Computed values

We ran r2SCAN+rVV10 on an I atom (bonded to Ti of the surface; one of 4 alike) of intact adsorbed SiI4 on pristine TiN (100) facet (coverage 0.86 × 10¹⁴ cm⁻²) (remark: partly dissociated, with a bond stretched by over 18%; at best metastable, as a reacted form is lower) and found that its bond length I-Ti (to the surface) is 2.85 Å and its height above the adsorbate-free surface's top heavy atom is 2.8 Å.